Computed values

* MgAsP [I2_12_12_1], 1 + 1 superlattice: HSEsol volume per atom 22.2 A^3/atom
* Co2Ir2Rh intermetallic [P4/m], 1 + 1 superlattice: r2SCAN meta-GGA D_calc 15.47 g cm⁻³, mean nearest-neighbor separation 2.595 Å, a-axis length 5.954 Å, lattice parameter c 3.666 Å, average bond length from Ir to its 12 closest atoms 2.644 Å, average bond length from Co to its 12 closest atoms 2.633 Å
* Cr6CoRh intermetallic [P-4m2], 2 + 2 superlattice: r2SCAN meta-GGA (remark: doubtful) net magnetic moment μ 0.50 μ_B/atom
* hafnium zirconium iron selenide (Hf3Zr3FeSe2) [P31m], 2 + 2 superlattice: HSE12 calculated band gap 0.00 eV
* Ga2B2P3Sb [P3m1]: r2SCAN meta-GGA D_calc 4.390 g cm⁻³, mean nearest-neighbor separation 2.132 Å, a-axis length 3.283 Å, lattice parameter c 15.22 Å, average bond length from B to its 4 closest atoms 2.035 Å
* NbTe2 [P-6m2]: HSE06+D3(BJ) calculated band gap 0.00 eV [experiment: NbTe2 (C2/m): band gap = 0 eV (a metal, no gap)]
* Li4AgAuSb2 [P-4m2], 1 + 1 superlattice: PET-MAD-S 1.6 (machine-learned potential) modulus of rigidity (Hill average) 21.94 GPa, Young's modulus (Voigt–Reuss–Hill average) 57.65 GPa, ν_H 0.314, polycrystalline longitudinal sound velocity 3.474 km/s, S-wave velocity of the polycrystalline material 1.810 km/s, Debye temperature Θ_D from the average sound velocity 230.7 K
* ZnGaPO [Pmc2_1]: r2SCAN meta-GGA heat of formation -0.89 eV/atom